BEEF-vdW predicts that Pd8Ag (I4/mmm) has a near-Fermi-level density of states (DOS, window half-width ≈ 0.4 eV) of 1.744 states/eV per atom.
optB88-vdW gives Hf3Cu2Ag (Cmm2) a near-Fermi-level density of states (DOS, window half-width ≈ 0.4 eV) of 0.522 states/eV per atom.
DFT-PBEsol predicts that orthorhombic intermetallic AuIn₄ (Ccce, No. 68) has a near-Fermi-level density of states (DOS, window half-width ≈ 0.4 eV) of 0.394 states/eV per atom and a maximum zone-centre vibrational frequency of the computational cell of 140.3 cm^-1.
OFR2 gives In6BiSbTe4 (C2/m) a near-Fermi-level density of states (DOS, window half-width ≈ 0.4 eV) of 0.333 states/eV per atom.
DFT-PBEsol gives orthorhombic intermetallic GdCo₂IrPt₂ (Imma, No. 74) a near-Fermi-level density of states (DOS, window half-width ≈ 0.4 eV) of 1.262 states/eV per atom, a spin polarisation near the Fermi level of -35.82 %, an isotropic shear modulus μ (Hill approximation) of 77.68 GPa, an E_Hill of 204.4 GPa, a maximum zone-centre vibrational frequency of the computational cell of 251.7 cm^-1 and a highest spin magnetic moment among all atomic sites of 6.893 Bohr magnetons.
rVV10 gives monoclinic ZrHf₂S₂Te₃Se (Cm, No. 8) a near-Fermi-level density of states (DOS, window half-width ≈ 0.4 eV) of 0.223 states/eV per atom and an E_mix (ref. Hf₂ZrS₂Se₄ and Hf₂ZrS₂Te₄, both C2/m) of -0.398 meV/atom.
PBEsol+SOC gives hexagonal molybdenum phosphide (MoP) (P6̄m2, No. 187) a near-Fermi-level density of states (DOS, window half-width ≈ 0.4 eV) of 0.416 states/eV per atom.
r²SCAN+rVV10 predicts that cubic palladium silicide (PdSi₂) (Fm3̄m, No. 225) has a near-Fermi-level density of states (DOS, window half-width ≈ 0.4 eV) of 0.270 states/eV per atom.
DFT-PBEsol gives orthorhombic intermetallic V₃Mo₂ (Fmmm, No. 69) a near-Fermi-level density of states (DOS, window half-width ≈ 0.4 eV) of 1.036 states/eV per atom and a maximum zone-centre vibrational frequency of the computational cell of 295.7 cm^-1.
DFT-PBEsol gives zinc-blende BiIn a near-Fermi-level density of states (DOS, window half-width ≈ 0.4 eV) of 0.137 states/eV per atom and a maximum zone-centre vibrational frequency of the computational cell of 141.5 cm^-1.
vdW-DF3-opt2 predicts that trigonal SnGeTe₃ (P3̄1m, No. 162) has a near-Fermi-level density of states (DOS, window half-width ≈ 0.4 eV) of 0.358 states/eV per atom.
DFT-PBEsol predicts that orthorhombic intermetallic Ta₂Al₅Co (Cmmm, No. 65) (remark: not the ground state) has a near-Fermi-level density of states (DOS, window half-width ≈ 0.4 eV) of 0.691 states/eV per atom, a spin polarisation near the Fermi level of -12.70 %, an isotropic shear modulus μ (Hill approximation) of 79.12 GPa, an E_Hill of 200.5 GPa, a maximum zone-centre vibrational frequency of the computational cell of 380.1 cm^-1 and a highest spin magnetic moment among all atomic sites of 1.630 Bohr magnetons.
DFT-r2SCAN predicts that monoclinic intermetallic Mg₆IrRh₂Cu₃ (C2/m, No. 12) (at 12 GPa) has a near-Fermi-level density of states (DOS, window half-width ≈ 0.4 eV) of 0.297 states/eV per atom.
vdW-DF-cx predicts that monoclinic hafnium aluminum germanide (Hf₂AlGe₂) (C2/m, No. 12) has a near-Fermi-level density of states (DOS, window half-width ≈ 0.4 eV) of 0.393 states/eV per atom.
SCAN+rVV10 gives monoclinic ordered PbGe₀.₅Si₀.₅Te₄ (C2/m, No. 12) a near-Fermi-level density of states (DOS, window half-width ≈ 0.4 eV) of 0.334 states/eV per atom.
r²SCAN+SOC gives tetragonal intermetallic Hf₈CuRuRh₂ (I4/mmm, No. 139) a near-Fermi-level density of states (DOS, window half-width ≈ 0.4 eV) of 0.705 states/eV per atom.
DFT-r2SCAN predicts that orthorhombic intermetallic Ca₇LaZn₂ (Amm2, No. 38) has a near-Fermi-level density of states (DOS, window half-width ≈ 0.4 eV) of 1.117 states/eV per atom, a maximum zone-centre vibrational frequency of the computational cell of 185.2 cm^-1 and an E_mix (ref. Ca₄Zn and La₄Zn, both I4/mmm) of 49.32 meV/atom.
AM05 predicts that trigonal titanium hafnium nitride (Ti₅HfN₆) (P3̄m1, No. 164) has a near-Fermi-level density of states (DOS, window half-width ≈ 0.4 eV) of 0.387 states/eV per atom.
DFT-HSE06 predicts that VMoNi10 (P-1) has a near-Fermi-level density of states (DOS, window half-width ≈ 0.4 eV) of 0.581 states/eV per atom and an E_mix (ref. VNi₅ and MoNi₅, both C2/m) of -0.083 meV/atom.
DFT-HSE06 gives tetragonal zirconium cobalt silicide (ZrCoSi) (P4/nmm, No. 129) a near-Fermi-level density of states (DOS, window half-width ≈ 0.4 eV) of 0.455 states/eV per atom.
DFT-r2SCAN predicts that Fe6Ga3Al2V (Immm) (remark: doubtful: it relaxed to a cell whose proportions differ from the given one's by over 8%) has a near-Fermi-level density of states (DOS, window half-width ≈ 0.4 eV) of 0.754 states/eV per atom, a spin polarisation near the Fermi level of -40.32 %, a maximum zone-centre vibrational frequency of the computational cell of 338.5 cm^-1 and a highest spin magnetic moment among all atomic sites of 2.340 Bohr magnetons.
r²SCAN+SOC gives orthorhombic intermetallic ZrAu₂Al (Immm, No. 71) a near-Fermi-level density of states (DOS, window half-width ≈ 0.4 eV) of 0.310 states/eV per atom.
OFR2 predicts that La4Rh4PbSi3 (I4mm) (on the lattice of Y4Rh4PbSi3) has a near-Fermi-level density of states (DOS, window half-width ≈ 0.4 eV) of 0.836 states/eV per atom.
HISS gives cubic titanium nitride (Ti₄N) (Pm3̄m, No. 221) a near-Fermi-level density of states (DOS, window half-width ≈ 0.4 eV) of 0.675 states/eV per atom.